Computed values

| Compound | Symmetry | Method | Volume [Å³/atom] |
|---|---|---|---|
| InBiS₃ | P2₁/m, No. 11 | MACE-MPA-0 (machine-learned potential) | 26.3 |
| AlCdCuS₃ | Cm, No. 8 | PET-OMAD-S (machine-learned potential) | 20.0 |